bare ruthenium(0001), reaction HfCp(NMe2)3 → Hf(C5H5)(NMe2)2* + NMe2* (HfCp(NMe2)3 = (cyclopentadienyl)tris(dimethylamido)hafnium) at a full inhibitor layer of 1-octanethiol (bound by OctSH → C8H17S* + ½ H2; 5.7 per nm²), less one molecule per cell,, in-plane cell area 1.57 nm² / r²SCAN+rVV10 (remark: not checked against measurements; from a constrained structure, not a true saddle; the inhibitors move aside, over an unknown barrier; the reference layer relaxed to a lower form) / transition-state energy (relative to the separated reactants): 5.20 eV / activation barrier (from the adsorbed state): 5.80 eV / shift of the transition-state energy by the inhibitor (inhibited less uninhibited surface, each at its best site): 7.69 eV
bare tungsten(110), reaction SiH(NMe2)3 → Si(NMe2)3* + H* (SiH(NMe2)3 = tris(dimethylamino)silane) at a full inhibitor layer of aniline (bound by aniline → C6H6N* + ½ H2; 2.7 per nm²), in-plane cell area 1.48 nm² / optB88-vdW//r²SCAN+rVV10 (remark: not checked against measurements) / transition-state energy (relative to the separated reactants): 0.81 eV / activation barrier (from the adsorbed state): 1.81 eV / reaction energy (from the separated reactants to the adsorbed products): -0.94 eV
pristine TiN(100), reaction [C8H17S]* + Ru(tmm)(CO)3 → [C8H17S]Ru(tmm)(CO)2* + CO (Ru(tmm)(CO)3 = tricarbonyl(trimethylenemethane)ruthenium) at a full inhibitor layer of 1-octanethiol (bound by OctSH → C8H17S* + ½ H2; 5.6 per nm²), less one molecule per cell,, in-plane cell area 1.78 nm² / r²SCAN+rVV10 (remark: not checked against measurements; from a constrained structure, not a true saddle; the reference layer relaxed to a lower form) / transition-state energy (relative to the separated reactants): 2.83 eV
amorphous HfO2 surface with an OH density of 6.7 nm⁻², reaction O-H* + Hf(MeCp)2Me2 → O-Hf(MeCp)Me2* + MeCpH (Hf(MeCp)2Me2 = dimethylbis(methylcyclopentadienyl)hafnium) at a full inhibitor layer of acetylacetone (enol) (bound by Hacac + OH* → C5H7O2* + H2O; 3.3 per nm²), less one molecule per cell,, in-plane cell area 1.19 nm² / rev-vdW-DF2//r²SCAN+rVV10 (remark: not checked against measurements; from a constrained structure, not a true saddle; one patch of a glass that a learned potential made) / transition-state energy (relative to the separated reactants): 3.49 eV / activation barrier (from the adsorbed state): 4.12 eV / shift of the transition-state energy by the inhibitor (inhibited less uninhibited surface, each at its best site): 3.36 eV
amorphous SiO2 surface with an OH density of 4.1 nm⁻², reaction Mo(CO)6 → Mo(CO)5* + CO at a full inhibitor layer of (dimethylamino)dimethyl(octyl)silane (bound by SiMe2(nOct)(NMe2) + H* → SiC10H23* + C2H7N; 2.8 per nm²), less one molecule per cell,, in-plane cell area 1.45 nm² / HSE06-D3(BJ)//r²SCAN+rVV10 (remark: not checked against measurements; one patch of a glass that a learned potential made; the reference layer relaxed to a lower form; the slab has a lower form) / transition-state energy (relative to the separated reactants): 0.96 eV / activation barrier (from the adsorbed state): 1.51 eV / shift of the transition-state energy by the inhibitor (inhibited less uninhibited surface, each at its best site): 0.71 eV / reaction energy (from the separated reactants to the adsorbed products): 0.31 eV / reaction energy (from the separated reactants to the separated products): 0.49 eV
bare copper(111), reaction [C6H5N]H* + SiH2(NEt2)2 → [C6H5N]SiH2(NEt2)* + HNEt2 (SiH2(NEt2)2 = bis(diethylamino)silane) at a full inhibitor layer of aniline (bound by aniline → C6H6N* + ½ H2; 5.4 per nm²), less one molecule per cell,, in-plane cell area 1.48 nm² / optB88-vdW//r²SCAN+rVV10 (remark: not checked against measurements; a higher saddle may lie on the way; an unconfirmed saddle) / transition-state energy (relative to the separated reactants): 1.78 eV / activation barrier (from the adsorbed state): 2.58 eV